{"formula": "(010)-oriented TaNSe surface", "sg": "P21/c, monoclinic", "case": "11.5 Å film", "xc": "WC", "remark": "doubtful: it includes the strain energy of another functional's geometry", "surface energy [J/m²]": 0.8}
{"formula": "(001)-oriented rutile titanium dioxide surface", "sg": "P42/mnm, tetragonal", "case": "5.9 Å film", "xc": "PW91", "surface energy [J/m²]": 1.0, "observed": "TiO2 (rutile, P42/mnm): mean surface energy = 2.2 J/m² (calorimetry)"}
{"formula": "(010)-oriented PtPdGeSi surface", "sg": "Pmc21, orthorhombic", "case": "6.2 Å film", "xc": "DFT (r2SCAN)", "remark": "doubtful: it includes the strain energy of another functional's geometry", "surface energy [J/m²]": 1.8}
{"formula": "(100)-oriented Li2Mg surface", "sg": "Cmcm, orthorhombic", "case": "12.2 Å film", "xc": "r2SCAN+D3(BJ)", "surface energy [J/m²]": 0.8}